formula; case; method; remark; result
ML SnSe (structure type: SnS); εxx = εyy = -1%, geometry optimized from a polar structure; PBEsol with spin-orbit coupling; "not checked against measurements; it has no polar well"; calculated band-gap energy 0.5 eV
gaseous ZnHBr; name: bromohydridozinc; ωB97M-V without VV10//ωB97X-D3(BJ); -; molecular dipole moment 1.63 D
AlN (wurtzite), Sr content 12.5% and Ge content 12.5% of cation sites; σ = 0, monodomain, single SQS configuration, Al36Sr6Ge6N48; DFT (r2SCAN); not checked against measurements; "elastic stiffness C11 300 GPa; elastic stiffness C12 125 GPa; elastic stiffness C13 97 GPa; elastic stiffness C33 307 GPa; elastic stiffness C44 88 GPa"
SiHCl2* → SiHCl* + Cl* on Mo(110); -; optB88-vdW//rev-vdW-DF2; "the same calculation in rev-vdW-DF2 missed its lab check; the saddle is mainly another motion than the bond's breaking"; forward barrier Ea,fwd, referenced to the adsorbed reactant 0.01 eV